Heusler-type Mn3Si, Re on the Mn site (next to 4 Mn and 4 Si), 1 in 24 | MS0 | density of states within about 0.4 eV of the Fermi level: 0.441 states/eV per atom | spin polarisation near the Fermi level: -83.79 % | net spin moment of the cell: 24 μB | largest spin moment on one atom: 1.556 μB
Zr2TiMo3N6 (space group P312), neutral Zr vacancy (site 2 of 2), 36-atom cell | DFT-r2SCAN | density of states within about 0.4 eV of the Fermi level: 0.382 states/eV per atom
epsilon-Ni3N, Sn on the Ni site, 1 in 18 | r2SCAN+rVV10 | density of states within about 0.4 eV of the Fermi level: 0.526 states/eV per atom
MgY2Sc (space group P4mm), neutral Mg self-interstitial, 32-atom cell | DFT-HSE06 | density of states within about 0.4 eV of the Fermi level: 0.966 states/eV per atom
Mn7VB8 (space group Cc), far pair | r2SCAN+rVV10 | density of states within about 0.4 eV of the Fermi level: 0.409 states/eV per atom | spin polarisation near the Fermi level: 17.00 % | net spin moment of the cell: 29.63 μB | largest spin moment on one atom: 2.332 μB
Ta4AlC3 (space group P63/mmc), Au substituting for Ta (6-fold site), 12.5% Au | DFT (LDA) | density of states within about 0.4 eV of the Fermi level: 0.326 states/eV per atom
V2Co (space group I4/mcm) | HSEsol | density of states within about 0.4 eV of the Fermi level: 0.688 states/eV per atom
TiPtCu4 (space group F-43m), Hf on the Ti site, 1 in 4 | DFT-HSE06 | density of states within about 0.4 eV of the Fermi level: 0.312 states/eV per atom
In3N2P (space group P3m1) | DFT-r2SCAN | density of states within about 0.4 eV of the Fermi level: 0.065 states/eV per atom
TaWMoP3 (space group Pmm2), neutral P vacancy (site 6 of 6), 48-atom cell | DFT-HSE06 | density of states within about 0.4 eV of the Fermi level: 0.347 states/eV per atom
Zr3Ti3NbN7 (space group Cm), C on the N site (site 1 of 7), 1 in 21 | DFT-HSE06 | density of states within about 0.4 eV of the Fermi level: 0.300 states/eV per atom
BaPdGeSi2 (space group I4mm), neutral antisite Pd on the Si sublattice, 45-atom cell | DFT-HSE06 | density of states within about 0.4 eV of the Fermi level: 0.298 states/eV per atom
Ti5V3C4 (space group Cm) | revTPSS | density of states within about 0.4 eV of the Fermi level: 0.735 states/eV per atom
FeCo7Pt8 (space group C2/m) | DFT-r2SCAN | density of states within about 0.4 eV of the Fermi level: 0.766 states/eV per atom | spin polarisation near the Fermi level: -59.03 % | largest spin moment on one atom: 3.373 μB
Mg5Zn2In (space group Fmmm) | DFT-r2SCAN | density of states within about 0.4 eV of the Fermi level: 0.351 states/eV per atom
Ta4TiPt3 (space group Cmmm) | LAK | density of states within about 0.4 eV of the Fermi level: 0.665 states/eV per atom
HfTi4C2N3 (space group C2/m), neutral N-on-C antisite, 30-atom cell | rev-vdW-DF2 | density of states within about 0.4 eV of the Fermi level: 0.352 states/eV per atom
Ti5Co3 (space group P63/mcm) | TM | density of states within about 0.4 eV of the Fermi level: 1.142 states/eV per atom
TiNb2Pt (space group P4_2/mmc), Sc on the Ti site, 1 in 8 | DFT-HSE06 | density of states within about 0.4 eV of the Fermi level: 0.522 states/eV per atom
BaCa6Mg2 (space group P4/mmm), neutral Xe interstitial, 36-atom cell | r2SCAN+SOC | density of states within about 0.4 eV of the Fermi level: 1.068 states/eV per atom
Fe5Si3 (space group Im-3m), Mn on the Fe site (next to 8 Fe), 20% Mn | rev-vdW-DF2 | density of states within about 0.4 eV of the Fermi level: 0.446 states/eV per atom | spin polarisation near the Fermi level: 64.15 % | net spin moment of the cell: 2.995 μB | largest spin moment on one atom: 2.484 μB
ZrAu (space group P4/nmm), In on the Au site, 1 in 16 | SOGGA | density of states within about 0.4 eV of the Fermi level: 0.550 states/eV per atom
HfTiWGe6 (space group P2) | DFT-HSE06 | density of states within about 0.4 eV of the Fermi level: 0.246 states/eV per atom
Mg3ScZr2 (space group C2/m), neutral Mg vacancy (next to 8 Mg, 2 Sc and 2 Zr), 36-atom cell | DFT-HSE06 | density of states within about 0.4 eV of the Fermi level: 0.750 states/eV per atom